First-principles data

compound; space group; system; method; remark; result
NH2/NH-terminated β-Si3N4(0001) (6.0 and 6.0 nm⁻², respectively); -; reaction N-H* + BF3 → N-BF2* + HF (first ligand exchange), lateral cell size 1.50 nm²; transition-state theory on RPBE//r²SCAN+rVV10; "r2SCAN+rVV10 missed its lab check on barriers; a lower path may exist"; "log10 of the rate of crossing the barrier in s⁻¹ (from the gas at 1 Torr, per free site, 300 °C) -8.3; log10 of the rate of crossing the barrier in s⁻¹ (from the gas at 1 Torr, per free site, 400 °C) -6.9; log10 of the rate constant of crossing the barrier in s⁻¹ (from the adsorbed state, 100 °C) -10.9; log10 of the rate constant of crossing the barrier in s⁻¹ (from the adsorbed state, 200 °C) -6.0; log10 of the rate constant of crossing the barrier in s⁻¹ (from the adsorbed state, 300 °C) -2.7; log10 of the rate constant of crossing the barrier in s⁻¹ (from the adsorbed state, 400 °C) -0.4"
clean C54-TiSi2(001); -; Ga atom (bonded to Si of the surface) of reacted GaCl3 (split into Ga (on Si) and 3 × Cl (on Ti)), coverage = 0.64/nm2; r²SCAN ΔSCF on r²SCAN+rVV10 geometries; "its lab check passed, but had no case like this; the thin slab distorts; the surface is metastable, as it has a lower form; its calibration, in a metal, may not carry over; other products may be lower"; core-level Ga 2p3/2 binding energy (from the Fermi level, calibrated to one measured line) 1117.16 eV
clean Pd(111) surface; -; N atom (bonded to 2 H and C) of intact adsorbed aniline, coverage = 0.95/nm2; r²SCAN on r²SCAN+rVV10 geometries; -; "Bader charge of N (ground state) -1.29 e; Bader charge of N (with the core hole, counting its charge) -1.31 e; adsorbate's gain of Bader electrons with the core hole (which overstates the charge transfer) 0.65"
zinc-blende InP; F-43m; N on P's site next to Si on In's site, charge +1, atom: Si with 1 N at 1.79 Å and 3 P at 2.34 Å, part of the defect; r²SCAN ΔSCF; "such values missed their lab check; one k-point can split like atoms by about 0.3 eV; the frozen core may make Si's shifts 10 to 20% too large"; "core-level Si 2p binding-energy shift (relative to Si on In's site at charge +1) 0.19 eV; initial-state part of the Si 2p shift (relative to Si on In's site at charge +1) 0.09 eV; final-state (screening) part of the Si 2p shift (relative to Si on In's site at charge +1) 0.10 eV"
sinoite (disilicon dinitride oxide); -; nitrogen-aluminum pair (N_O–Al_Si), charge 0, spin 1, about C1 symmetry, nucleus: N with 3 Si at 1.69 to 1.74 Å, 2.74 Å from the atom with the most spin; PBEsol on HSE06 geometries; -; "isotropic ¹⁴N hyperfine coupling a 0.41 MHz; axial ¹⁴N hyperfine coupling b (A∥ = a + 2b) 1.75 MHz; quadrupole coupling eQVzz/h of ¹⁴N -1.60 MHz; net spin on the atom (in its Voronoi cell) 0.063 electrons"
clean Ir(111) surface; -; Sn atom (bonded to Ir of the surface) of intact adsorbed SnCl4, coverage = 0.98/nm2; r²SCAN ΔSCF on r²SCAN+rVV10 geometries; "not checked against measurements; partly dissociated, with a bond stretched by over 18%; at best metastable, as a reacted form is lower"; "core-level Sn 3d5/2 binding-energy shift (relative to Sn bonded to 4 Cl in gaseous SnCl4, after adding the adsorbate-free surface's work function) -4.20 eV; initial-state part of the Sn 3d5/2 shift (relative to Sn bonded to 4 Cl in gaseous SnCl4, after adding the adsorbate-free surface's work function) -1.40 eV; final-state (screening) part of the Sn 3d5/2 shift (relative to Sn bonded to 4 Cl in gaseous SnCl4, after adding the adsorbate-free surface's work function) -2.80 eV"
fluorinated m-HfO2(-111), F areal density 18.3 × 10¹⁴ cm⁻²; -; ligand transfer F* + B(OCH3)3 → OCH3* + BF(OCH3)2, which hands OCH3 to a top Hf atom (originally bonded to 5 F and 3 O), A = 1.31 nm² per surface cell; RPBE//r²SCAN+rVV10; "not checked against measurements; the starting site has a lower form; the surface is metastable, as it has a lower form"; "adsorption energy before reaction (negative if bound) 0.84 eV; reaction energy (from the separated reactants to the separated products, in the surface's lowest form found) -0.02 eV"
vanadium disilicide; P6222, #180; suspended (10-11)-oriented film, 0.41 nm in thickness,, 9-layer slab, Si-terminated on both sides, outermost Si–Si interlayer spacing 0.60 Å before relaxation; RPBE on rescaled r²SCAN geometries; this method missed its lab check on elements' work functions; work function 4.80 eV
the reaction ScCp2Cl* + H* → ScCpCl* + CpH* on Al/Sc-terminated Al3Sc(111) precovered with 10.3 H per nm²; -; 2.03 nm² cell; rev-vdW-DF2; "this method missed its lab check on clean surfaces' barriers; only an estimate, as no saddle converged; the clean surface's cell may differ in width; the clean surface's value is doubtful; it binds differently on the clean surface"; energy of the transition state less that on the clean surface, both relative to the gas 1.48 eV
interstitially incorporated Ir in amorphous Ta2O5; -; most stable site in each amorphous cell, cell-averaged; DD-PBE0 on r²SCAN geometries; "not checked against measurements; a learned potential made the glass"; "transition level above valence band (+3/+1) 3.02 eV; transition level above valence band (+1/-1) 3.74 eV"
monoclinic ZrO2; P21/c; Cl on O's site next to Ge on Zr's site, charge 0, spin 1/2, on the O site with 3 Zr at a mean 2.09 Å, about C1 symmetry, nucleus: O with 3 Zr at 2.11 to 2.19 Å, 2.49 Å from the atom with the most spin; DD-PBE0 on HSE06 geometries; this charge is never the stable one; "isotropic ¹⁷O hyperfine coupling a -31.2 MHz; axial ¹⁷O hyperfine coupling b (A∥ = a + 2b) -5.88 MHz; quadrupole coupling eQVzz/h of ¹⁷O -0.38 MHz; net spin on the atom (in its Voronoi cell) 0.050 electrons"
amorphous In-Ga-Zn oxide (In:Ga:Zn = 3:2:1); -; O atom (neighbours Ga at 1.93 Å (which has 5 O), Ga at 1.95 Å (5 O), In at 2.27 Å (6 O), In at 2.47 Å (6 O)), defect-free, quenched sample 7, 1 eV broadening, energy scale calibrated to ZnO's measured peak; r²SCAN with a full core hole; "such values missed their lab check; a learned potential made the glass"; "onset of the O K-edge absorption (where the cross-section reaches 0.25 Mb) 531.84 eV; centroid of the O K-edge absorption (over 528 to 548 eV) 538.59 eV; peak energy of the O K-edge absorption (1st of 3 peaks) 533.7 eV; peak energy of the O K-edge absorption (2nd of 3 peaks) 538.4 eV; peak energy of the O K-edge absorption (3rd of 3 peaks) 541.8 eV"
monoclinic gallium oxide; -; hydrogen-zirconium pair (H_i–Zr_Ga), charge 0, on the Ga site with 6 O at 1.94 to 2.07 Å, atom: O with 3 Ga at 1.87 to 1.88 Å, 2.3 Å from the defect; r2SCAN; -; "Bader charge of O (ground state) -1.29 e; change in the Bader charge of O (from the perfect crystal) 0.01 e"
bare Cu(110) surface; -; ordered monolayer of the carboxylic acid C7H6O2 (R-COOH → RCOO* + ½ H2, R = phenyl), areal density 4.46 nm⁻², 2-molecule supercell; BEEF-vdW on rev-vdW-DF2 geometries; "not checked against measurements; a thicker slab binds a little more weakly"; reaction energy per molecule (from the uncoated surface and the gas, negative if favourable) -1.16 eV
ordered Hf0.5Zr0.5O2; Cmmm, #65; platinum incorporated on the zirconium sublattice; r2SCAN; -; "Bader charge of the Pt atom (defect charge +2) 1.99 e; Bader charge of the Pt atom (defect charge +1) 1.86 e; Bader charge of the Pt atom (defect charge 0) 1.69 e; Bader charge of the Pt atom (defect charge -1) 1.38 e; Bader charge of the Pt atom (defect charge -4) 0.00 e"
wurtzite AlN; P63mc; Sc on Al's site next to a vacancy of N, charge 0, spin 1/2, about Cs symmetry, nucleus: Al with 3 N at 1.88 to 1.90 Å, 2.93 Å from the atom with the most spin; PBEsol on HSE06 geometries; the isotropic part lacks core polarization; "isotropic ²⁷Al hyperfine coupling a -20.4 MHz; axial ²⁷Al hyperfine coupling b (A∥ = a + 2b) -1.89 MHz"